Computed values

| Crystal | Symmetry | System | Theory | Remark | Mean outward shift of the defect site's first shell of neighbours [Å] | Largest shift of a host atom [Å] |
|---|---|---|---|---|---|---|
| BeZn3S3Se | P3m1 | neutral Se_S center (site 2 of 3), 32-atom supercell | GGA-PBEsol | - | 0.079 | 0.108 |
| 4H-Ge | P63/mmc | neutral V_Ge center (site 2 of 2), 32-atom supercell | r²SCAN | - | -0.150 | 0.342 |
| HfMoS3Te | P3m1 | neutral Te vacancy, 24-atom cell | rev-vdW-DF2 | - | -0.014 | 0.047 |
| ordered Ge0.5Si2.5N4 | Pm | neutral V_Si center (site 3 of 5), 28-atom supercell | GGA-PBEsol | - | 0.149 | 0.187 |
| ordered Mg2Zr0.5Ti0.5O4 | C2/m | neutral V_Mg center (4-fold site), 28-atom supercell | GGA-PBEsol | - | 0.147 | 0.231 |
| MgZn2O3 | P3m1 | neutral V_O center (site 5 of 6), 36-atom supercell | GGA-PBEsol | - | -0.216 | 0.316 |
| ordered AlP0.375As0.625 | Cm | neutral V_As center (site 1 of 5), 32-atom supercell | GGA-PBE | - | -0.197 | 0.471 |
| Zr3Te2S | R32 | neutral V_Te center, 24-atom supercell | GGA-PBE | - | -0.073 | 0.102 |
| ordered Hf0.5Zr0.5O2 | I41/a | neutral V_Zr center, 24-atom supercell | GGA-PBE | - | 0.134 | 0.187 |
| Pb2FeTaO6 | Fm-3m | neutral V_Pb center, 40-atom supercell | r²SCAN | not the ground state | 0.068 | 0.077 |
| LiB2C4 | Amm2 | neutral B-on-Li antisite, 28-atom cell | GGA-PBEsol | - | -0.073 | 0.318 |
| ordered ZnS0.6Se0.2Te0.2 | Cm | neutral Te_S center (site 2 of 3), 30-atom supercell | GGA-PBE | - | 0.210 | 0.216 |
| ordered PbS0.5Se0.5 | R-3m | neutral Se_S center, 28-atom supercell | GGA-PBEsol | - | 0.057 | 0.059 |
| HAlO2 | Cmc21 | neutral H vacancy, under +0.8% of biaxial strain in the (010) plane, 32-atom cell | PBE+D3(BJ) | - | 0.079 | 0.140 |
| Ba2CoO4 | Pnma | neutral V_O center (5-fold site), 28-atom supercell | r²SCAN | not the ground state | 0.223 | 0.513 |
| CsAgF3 | I4/mcm | neutral V_Ag center, 30-atom supercell | r²SCAN | - | 0.276 | 0.464 |
| MgCdTe2 | R3m | neutral Te vacancy (next to 3 Cd and 1 Mg), 28-atom cell | GGA-PBEsol | - | -0.399 | 0.764 |
| Al6PAs5 | P3m1 | neutral V_Al center (site 6 of 6), 48-atom supercell | GGA-PBEsol | - | -0.114 | 0.131 |
| perovskite-type ScRh3B | - | neutral Sc_Rh center, 40-atom supercell | GGA-PBE | - | 0.133 | 0.161 |
| Bi2Se | P-3m1 | neutral Se vacancy (6-fold site), 36-atom cell | r²SCAN | - | 0.115 | 0.165 |
| GeBi2Se2Te2 | R3m | neutral Se_Bi center (site 1 of 2), 28-atom supercell | rev-vdW-DF2 | - | 0.046 | 0.214 |
| ordered CaBe2As1.5P0.5 | P1 | neutral P_As center (site 3 of 3), 50-atom supercell | r²SCAN | - | -0.065 | 0.066 |
| Hf2ZrSnO8 | Pmmm | neutral V_O center (next to 3 Hf), 24-atom supercell | GGA-PBEsol | - | 0.005 | 0.046 |
| Cu3PS4 | Pmn21 | neutral Cu vacancy (site 2 of 2), 32-atom cell | r²SCAN | - | -0.022 | 0.110 |
| ordered ZnGa0.5Al1.5O4 | Cm | neutral V_Al center (site 2 of 3), 28-atom supercell | DFT-LDA | - | 0.235 | 0.297 |
| 1T-PtTe2 | - | neutral V_Te center, 27-atom supercell | PBE+D3(BJ) | - | 0.108 | 0.226 |
| thortveitite-type Mn2V2O7 | - | neutral Vac_O center (2-fold site), 33-atom supercell | GGA-PBE | not the ground state | 0.444 | 0.448 |
| α-MoB2 | P6/mmm | neutral B vacancy, 24-atom cell | r²SCAN | - | -0.019 | 0.099 |
| LiYS2 | R-3m | neutral V_Li center, 28-atom supercell | GGA-PBE | - | 0.073 | 0.084 |
| GaAl2P3 | C222 | neutral Ga vacancy, 24-atom cell | GGA-PBEsol | - | -0.001 | 0.101 |
| Al2CS | R3m | neutral S_C center, 28-atom supercell | GGA-PBEsol | - | 0.349 | 0.387 |
| GeBrI | P3m1 | neutral I vacancy, 27-atom cell | rev-vdW-DF2 | - | -0.193 | 0.270 |